Simulation summary

WSi2 in I4/mmm, added Ga atom, having taken the site of one Si, which it pushed off by r²SCAN -> magnetic moment of Ga 0 μB, relaxation volume 21.1 Å³, shortest Ga-Si distance 2.48 Å, shortest Ga-W distance 2.60 Å